Computed values

| compound | symmetry | method | theoretical band-gap energy [eV] |
|---|---|---|---|
| BiLaPd₂Sn | P4/nmm | r²SCAN | 0.0 |
| Ru₂SnTi | P4/mmm | r²SCAN | 0.0 |